Calculated properties

Task: estimate the r2SCAN+D3(BJ) result for the In$_{3}$P$_{2}$As(100) surface (space group #5) (6.3 Å slab).
Answer: EA 4.42 eV

Task: estimate the DFT-HSE06 result for the In$_{5}$As$_{2}$Sb$_{3}$(010) surface (space group #8) (9.0 Å slab).
Answer: EA 3.71 eV

Task: estimate the vdW-DF2 result for the (11-20) surface of In3GaP2Sb2 (space group R3m) (10.8 Å film).
Answer: EA 4.47 eV

Task: estimate the DFT-PBEsol result for the CdSnZn$_{2}$Te$_{4}$(100) surface (space group #82) (13.0 Å slab) (remark: doubtful: the cells may differ in a second way, such as a distortion that only some of them made, so their differences needn't come from the stated change).
Answer: EA 4.15 eV

Q: What does HSEsol give for the (100) surface of BeZn3Se4 (space group I-42m) (5.5 Å film)?
A: The EA is 4.84 eV.

Task: estimate the HSE06+D3(BJ) result for a sheet of WMo2S6 (space group Cm) (2 layers) (remark: doubtful).
Answer: EA 4.24 eV

Task: estimate the DFT (LDA) result for a nanosheet of Mn$_{2}$NiO$_{8}$ (space group #147) (3-layer slab).
Answer: EA 7.44 eV

Q: What does HISS+SOC give for the YSeF(10$\bar{1}$0) surface (space group #194) (3.5 Å slab)?
A: The EA is 3.16 eV.

Task: estimate the DFT-r2SCAN result for a nanosheet of TiSnS$_{3}$Se (space group #8) (2-layer slab) (remark: doubtful).
Answer: EA 6.40 eV

Q: What does HSE12 give for the Cs$_{2}$PtF$_{4}$Cl$_{2}$(100) surface (space group #139) (10.4 Å slab)?
A: The EA is 3.97 eV.

Task: estimate the r2SCAN+D3(BJ)-ATM result for the V$_{3}$PO$_{7}$(11$\bar{2}$0) surface (space group #160) (4.0 Å slab).
Answer: EA 3.52 eV

Task: estimate the HISS result for the Mg$_{2}$Si$_{3}$O$_{8}$(110) surface (space group #12) (14.2 Å slab).
Answer: EA 2.00 eV

Task: estimate the r2SCAN+rVV10 result for a nanosheet of In$_{2}$PbF$_{4}$ (space group #139) (1-layer).
Answer: EA 2.58 eV

Q: What does DFT (LDA) give for the In$_{4}$AlPAs$_{4}$(100) surface (space group #119) (6.3 Å slab)?
A: The EA is 4.85 eV.

Q: What does DFT-r2SCAN give for the Pb$_{2}$Sn$_{2}$S$_{3}$Te(100) surface (space group #2) (6.9 Å slab) (remark: doubtful: the cells may differ in a second way, such as a distortion that only some of them made, so their differences needn't come from the stated change)?
A: The EA is 4.74 eV.

Task: estimate the DFT-HSE06 result for the tetragonal YNbO$_{4}$(001) surface (space group #88) (10.9 Å slab).
Answer: EA 2.95 eV

Q: What does DFT-PBEsol give for the SnGe$_{4}$Si(100) surface (space group #119) (H-capped slab of thickness 8.2 Å)?
A: The EA is 3.62 eV.

Task: estimate the r2SCAN+D3(BJ) result for the (100) surface of BeHg3S4 (space group I-42m) (8.4 Å film).
Answer: EA 5.29 eV

Q: What does SG4 give for neutral antisite bromine on the chlorine sublattice ($\mathrm{Br_{Cl}}$) in a sheet of ZrBrCl (cell size N$_{atoms}$ = 36)?
A: The EA is 3.71 eV.

Q: What does DFT-HSE06 give for the LaCoO$_{3}$(001) surface (space group #62) (10.8 Å slab) (remark: doubtful)?
A: The EA is 5.57 eV.

Q: What does PBEsol+D3(BJ) give for a (100)-oriented slab of CsHSe (around 10 Å in thickness, indices relative to the ordered structure's axes, outermost Cs exchanged for Na)?
A: The EA is 2.14 eV.

Q: What does DFT-PBEsol give for the arsenopyrite-type FeAsSe(010) surface (5.8 Å slab)?
A: The EA is 4.65 eV.

Q: What does HSE06+D3 give for a nanosheet of TaOI$_{2}$ (space group #12) (1-layer)?
A: The EA is 3.80 eV.

Q: What does vdW-DF3-opt2 give for the NaICl$_{2}$(10$\bar{1}$0) surface (space group #194) (7.6 Å slab)?
A: The EA is 4.67 eV.

Task: estimate the DFT-PBEsol result for the Pb$_{2}$Cd$_{2}$SnSe$_{5}$(11$\bar{2}$0) surface (space group #166) (8.4 Å slab).
Answer: EA 3.86 eV

Task: estimate the r2SCAN+rVV10 result for a nanosheet of InGa$_{3}$Se$_{3}$S.
Answer: EA 3.93 eV

Q: What does HISS give for a (001)-oriented slab of Pb$_{2}$O$_{3}$ (approximately 9 Å thick)?
A: The EA is 4.11 eV.

Task: estimate the DFT-r2SCAN result for a nanosheet of Fe$_{2}$Ga$_{2}$S$_{5}$ (space group #164) (2-layer slab) (remark: not the ground state).
Answer: EA 3.93 eV

Task: estimate the DFT-PBEsol result for the Cs$_{2}$PdHgCl$_{6}$(100) surface (space group #139) (7.4 Å slab).
Answer: EA 4.38 eV

Task: estimate the BEEF-vdW result for the RbLiPdF$_{6}$(11$\bar{2}$0) surface (space group #149) (5.2 Å slab).
Answer: EA 6.92 eV

Q: What does vdW-DF give for the Cd$_{6}$Se$_{5}$Te(10$\bar{1}$0) surface (space group #157) (19.6 Å slab)?
A: The EA is 4.38 eV.

Q: What does vdW-DF-C09 give for the Sr$_{2}$La$_{2}$O$_{5}$(001) surface (space group #64) (10.2 Å slab)?
A: The EA is 0.78 eV.